Formula & Space group & System & Method & Remark & Result \\
\hline
Nb$_{2}$AlC MAX phase & P6$_{3}$/mmc, no. 194 & Br substituting for C, 1 in 8 & rev-vdW-DF2 & - & DOS near E$_{F}$ (about ±0.4 eV) 0.403 states/eV per atom \\
Ti4SiN2 & Cmcm & C substituting for N, 1 in 12 & HSE12s & - & DOS near E$_{F}$ (about ±0.4 eV) 0.372 states/eV per atom \\
TiPd2 & I4/mmm & Au substituting for Ti, 11.1% Au & r2SCAN meta-GGA & - & DOS near E$_{F}$ (about ±0.4 eV) 0.557 states/eV per atom \\
CrMn$_{2}$Co & P4/mmm, no. 123 & neutral Mn-on-Cr antisite, 32-atom cell & r2SCAN meta-GGA & doubtful & DOS near E$_{F}$ (about ±0.4 eV) 0.336 states/eV per atom; spin polarisation of the electronic states near the Fermi level 53.79 %; net spin magnetic moment per cell 47.04 μ_B; maximum spin magnetic moment on a single atom 3.799 μ_B \\
ScFeSi & P4/nmm & - & DFT (PBEsol) & - & DOS near E$_{F}$ (about ±0.4 eV) 0.867 states/eV per atom \\
V$_{3}$B$_{2}$ & P4/mbm, no. 127 & La substituting for vanadium (12-fold site), 1 in 18 & HISS & - & DOS near E$_{F}$ (about ±0.4 eV) 0.251 states/eV per atom \\
Cu3Au-type MnNi$_{3}$ & - & Si substituting for Ni, 1 in 24 & DFT (PBEsol) & - & DOS near E$_{F}$ (about ±0.4 eV) 0.993 states/eV per atom; spin polarisation of the electronic states near the Fermi level 22.12 %; maximum spin magnetic moment on a single atom 3.133 μ_B \\
Cu$_{3}$BiTe$_{4}$ & Fmm2, no. 42 & - & SCAN+rVV10 & - & DOS near E$_{F}$ (about ±0.4 eV) 0.490 states/eV per atom \\
InGa$_{3}$NAs$_{3}$ & Pm, no. 6 & neutral Ga vacancy (next to 4 As), 32-atom cell & DFT (PBEsol) & - & DOS near E$_{F}$ (about ±0.4 eV) 0.104 states/eV per atom \\
NiAs-type TiSe & - & Fe substituting for Ti, 1 in 18 & HSE06 hybrid DFT & - & DOS near E$_{F}$ (about ±0.4 eV) 0.272 states/eV per atom; spin polarisation of the electronic states near the Fermi level -3.95 %; net spin magnetic moment per cell 3.694 μ_B; maximum spin magnetic moment on a single atom 3.054 μ_B \\
LaNi$_{3}$Zn$_{2}$ & P6/mmm, no. 191 & neutral La vacancy, 36-atom cell & MS-B86bl & - & DOS near E$_{F}$ (about ±0.4 eV) 0.520 states/eV per atom \\
Pt$_{5}$Pd$_{2}$Zn & I4/mmm, no. 139 & - & HSE06 hybrid DFT & - & DOS near E$_{F}$ (about ±0.4 eV) 0.658 states/eV per atom \\
Zr4Nb4BiSb3 & Amm2 & - & r2SCAN meta-GGA & - & DOS near E$_{F}$ (about ±0.4 eV) 0.508 states/eV per atom; polycrystalline shear modulus in the Voigt-Reuss-Hill approximation 39.71 GPa; E$_{VRH}$ 108.0 GPa; alloy formation enthalpy from the I4/mmm parent compounds ZrNbSb and ZrNbBi 4.549 meV/atom; Poisson's ratio (Voigt–Reuss–Hill average) 0.360; polycrystalline P-wave velocity 4.642 km/s \\
Ta4W3 & R-3m & Hf substituting for Ta (next to 4 Ta and 4 W), 1 in 16 & r²SCAN+SOC & - & DOS near E$_{F}$ (about ±0.4 eV) 0.845 states/eV per atom \\
La$_{2}$PdZnAs$_{2}$O$_{2}$ & P$\bar{4}$m2, no. 115 & neutral La vacancy, 32-atom cell & HSE06 hybrid DFT & - & DOS near E$_{F}$ (about ±0.4 eV) 0.283 states/eV per atom \\
MnFe$_{5}$CoNi & Immm, no. 71 & neutral Ni-on-Co antisite, 32-atom cell & r²SCAN+rVV10 & - & DOS near E$_{F}$ (about ±0.4 eV) 0.711 states/eV per atom; spin polarisation of the electronic states near the Fermi level -51.15 %; net spin magnetic moment per cell 77.88 μ_B; maximum spin magnetic moment on a single atom 2.993 μ_B \\